{"formula": "Mo2TiTe6", "sg": "R-3", "xc": "LDA", "mean density of states in a window of roughly ±0.4 eV centred on EF [states/eV per atom]": 0.601}